{"formula": "zinc-blende GaP", "sg": "F-43m", "case": "O on P's site next to Zn on Ga's site", "xc": "DFT-r2SCAN", "(0/2-) level relative to the valence band maximum [eV]": 1.65}
{"formula": "monoclinic In₂Ag₂SeS₃", "sg": "C2", "case": "selenium vacancy (V_Se)", "xc": "DD-RSH-CAM", "remark": "further charges may be stable", "(2+/0) level relative to the valence band maximum [eV]": 0.61, "(2+/0) level's depth below the conduction band minimum [eV]": 1.16}
{"formula": "tetragonal MgK₂H₄", "sg": "I4/mmm", "case": "magnesium self-interstitial (Mgᵢ), μi fixed by the host's decomposition phases", "xc": "r2SCAN with HSE06 band edges", "remark": "further charges may be stable", "defect formation energy E^f for a mid-gap Fermi level [eV]": 2.09}
{"formula": "triclinic RbYSeO₃Cl₂(011) surface", "sg": "P-1", "case": "terminated by Cl over O", "xc": "DFT-r2SCAN", "surface relaxation Δz of the outer Cl atoms (relative to the slab center, outward positive) [Å]": -0.01}